Computed values

Q: What does PBEsol give for the (11-20) surface of Ta2C [R-3m] (7.7 Å film)?
A: The calculated band gap is 0.0 eV.
As measured, bulk Ta2C (hexagonal L'3 type, P63/mmc) has a band gap of 0 eV (a metal, no gap).

Q: What does PET-OMat-S (machine-learned potential) give for Br substituting for Te (site 3 of 3) in Sb4S3Te3 [P1] (1 in 9) (remark: doubtful: it includes the strain energy of another functional's geometry)?
A: The substitution energy is -0.6 eV.

Task: estimate the PW91 result for Pb substituting for Cu in InCu3O2 [R-3m] (16.7% Pb) (remark: doubtful).
Answer: density of states within about 0.4 eV of the Fermi level 0.219 states/eV per atom

Task: estimate the HSE06@PBE result for the point defect Ga_In (q = 0) in ordered In0.5Ga0.5AlO3 [R3, rhombohedral] (supercell size: 40 atoms).
Answer: calculated widest gap near the Fermi level 4.852 eV and calculated gap between filled and empty levels 4.852 eV